Simulation summary

[r²SCAN] amorphous mixed oxide of indium, gallium and zinc in the atomic proportions 3:2:1, O atom (bonded to 2 In, 1 Ga and 1 Zn; 3.29 Å from the defect) at an O vacancy (charge 0; the missing O was bonded to 1 In, 2 Ga and 1 Zn; nearest metals In at 1.6 Å, Ga at 1.6 Å, Ga at 2.7 Å, Zn at 3.1 Å and Ga at 3.2 Å) (remark: such values missed their lab check; a learned potential made the glass; the structure isn't a minimum in HSE06): ¹⁷O QCC (C_Q) = 3.82 MHz, electric-field-gradient (EFG) asymmetry η = 0.17
[TASK on r²SCAN+rVV10 geometries] 2H-MoSe2 (P63/mmc) with Fe on 4.17% of the Mo sites (6.7×10²⁰ cm⁻³), bulk layered crystal, periodic array of neutral dopants, at the undoped r2SCAN+rVV10 lattice, site symmetry mm2, no spin-orbit coupling (remark: not checked against measurements; another form is close in energy, and other methods may prefer it): ΔEV on doping (host-core aligned) = 0.052 eV, spectral weight retained by the valence band edge = 58 %, Fe character at the top of the valence band = 6.0 %, Ev(minority spin) − Ev(majority spin) = -0.077 eV, CBM energy of the doped crystal relative to the pristine CBM, after alignment at the host cores = -0.010 eV, CBM spectral weight = 61 %
[HSE] zircon-type HfSiO4, defect pair of a substitutional Y impurity at the Hf site and H at an interstitial site, charge +1, spin 1/2, about C1 symmetry, nucleus: Si with 4 O at 1.60 to 1.68 Å, 1.68 Å from the atom with the most spin (remark: the isotropic part lacks core polarization): ²⁹Si Fermi contact term = 21.8 MHz, axial component b of the ²⁹Si hyperfine tensor (A∥ = a + 2b) = -0.73 MHz
[r²SCAN] cubic AuAl2 (Fm-3m, #225), W diffusion via vacancies, replacing aluminum, with an aluminum-site vacancy as its partner (remark: this method missed its lab check): diffusion activation energy at constant vacancy concentration = 1.41 eV
[r²SCAN molecular dynamics] rearranged form of amorphous InGaZnO4 with OH, then modified (added HCl: 1.7 per nm²), recoil ejection of GaCl from the surface, kick along the outward normal to the group GaCl as a whole, which has 3 Ga-O bonds to the surface and whose Ga lies 1.71 Å below the highest atom, 1.16 nm² cell at 0 K (remark: not checked against measurements; may be off, as the trajectory didn't conserve energy well; a learned potential made the glass; the threshold for a recoil of one of its atoms alone could be quite different): threshold recoil energy at which the Ga leaves as GaCl(OH)2 = 8.81 eV
[r²SCAN+rVV10] anatase TiO2 co-doped with 1 Y and 1 V on Ti sites per 16 formula units, lowest-energy configuration found, zero stress, space group P1, axes of the ideal anatase cell with a ≤ b (remark: not checked against measurements; includes local shifts around the defects): average Ti polar off-centering along a = 0.003 angstrom, average polar displacement of Ti along b = 0.014 angstrom, mean polar off-centring of titanium along the c axis = 0.033 angstrom
[HSE06 on r²SCAN geometries] amorphous Ga-Zn oxide (Ga:Zn = 1:1), O atom (bonded to 3 Ga; to 2 Ga and 1 Zn without the defect; 3.12 Å from the defect) at interstitial H (charge -1; as H on metal; nearest metals Ga at 1.5 Å, Zn at 2.8 Å, Zn at 2.9 Å, Ga at 3.1 Å and Ga at 3.2 Å) (remark: such values missed their lab check; a learned potential made the glass; usually not the lowest form at this charge): ¹⁷O QCC (C_Q) = -5.49 MHz
[optB88-vdW//rev-vdW-DF2] surface dissociation step CN(ad) → C(ad) + N(ad) on RuAl(110), Al/Ru termination (remark: the same calculation in rev-vdW-DF2 missed its lab check; the surface itself rearranges): reaction barrier measured from the adsorbed reactant = 1.47 eV
[r²SCAN] Ti (P63/mmc), free-standing 1.03 nm diameter [2-1-10] nanowire, 14 atoms per repeat, 300 K, current along the wire (remark: not checked against measurements; a lower magnetic state may have been missed; magnetic here, unlike the bulk, perhaps spuriously): G_ball (ΔEF = -0.2 eV) = 9.78 G₀, G_ball (ΔEF = -0.1 eV) = 9.24 G₀, G_ball (ΔEF = +0.1 eV) = 5.93 G₀, G_ball (ΔEF = +0.2 eV) = 5.54 G₀
[transition-state theory on r²SCAN+rVV10] single Ag adatom on monolayer h-BN under 3% of biaxial tension (remark: this method missed its lab check on barriers; the prefactor is assumed, and may be tenfold off; only a scale, as the barrier is under 3 kT): hopping rate per path in the easiest direction at 25 °C = 5.7e+12 s⁻¹, hopping rate per path in the easiest direction at 100 °C = 7.3e+12 s⁻¹, hopping rate per path in the easiest direction at 250 °C = 1e+13 s⁻¹, hopping rate per path in the easiest direction at 400 °C = 1.4e+13 s⁻¹
[HSE06 on r²SCAN geometries] amorphous mixed oxide of indium, gallium and zinc in the atomic proportions 1:4:1, Ga atom (bonded to 4 O; 3.53 Å from the defect) at an O vacancy (charge 0; the missing O was bonded to 2 Ga and 1 Zn; nearest metals Ga at 1.5 Å, Ga at 1.6 Å, Zn at 2.7 Å, Ga at 3.0 Å and Ga at 3.5 Å) (remark: such values missed their lab check; a learned potential made the glass): nuclear quadrupole coupling constant C_Q of ⁷¹Ga = 18.0 MHz
[r²SCAN] amorphous In-Ga-Zn oxide (In:Ga:Zn = 1:3:6), O atom (bonded to 2 Ga and 1 Zn; to 2 Ga and 2 Zn without the defect; 3.24 Å from the defect) at an O vacancy (charge 0; the missing O was bonded to 1 Ga and 3 Zn; nearest metals Zn at 1.7 Å, Zn at 1.7 Å, Zn at 1.9 Å, Ga at 2.1 Å and Ga at 3.3 Å) (remark: not checked against measurements; a learned potential made the glass; with the core hole its sign may differ): initial-state oxygen 1s core-electron binding energy minus its mean value in the film without defects = -0.02 eV, O 1s binding energy shift in the initial-state approximation, relative to the same atom without the defect = -0.06 eV
[RPBE//r²SCAN+rVV10] α-AlF3(01-12) at its fivefold-coordinated site, ligand transfer F* + SiCl3(CH3) → Cl* + SiFCl2(CH3), which hands Cl to a top Al atom (originally bonded to 5 F), periodic surface cell, 1.92 nm² in area (remark: not checked against measurements; the ligand ends on another atom): net reaction energy including product desorption, relative to the separated reactants = -0.03 eV, product desorption energy = -0.83 eV
[RPBE on r²SCAN geometries] tetragonal TiTaN2 (I41/amd, #141), substitutional Bi impurity at the Ti site, alloy with an ordered atomic arrangement (remark: not checked against measurements): Bi impurity formation energy, referenced to bulk Bi and bulk Ti = 8.41 eV
[GGA-PBEsol] cubic Al (Fm-3m, #225), randomly distributed substitutional Re on Al sites, 2.9 for every 100 atomic sites of the perfect crystal: typical Re–Re nearest-neighbor distance = 4.40 angstrom, typical separation of Re from its nearest Al neighbour = 2.71 angstrom, typical Al–Al nearest-neighbor distance = 2.79 angstrom
[r²SCAN] hexagonal GeO2, substitutional Pt impurity at the Ge site: shortest Pt–O bond length, q = +3 = 1.83 angstrom, Pt dopant offset from the lattice site at q = +3 = 1.09 angstrom, shortest Pt–O bond length, q = 0 = 1.94 angstrom, Pt dopant offset from the lattice site at q = 0 = 0.16 angstrom, shortest Pt–O bond length, q = -1 = 1.97 angstrom, Pt dopant offset from the lattice site at q = -1 = 0.23 angstrom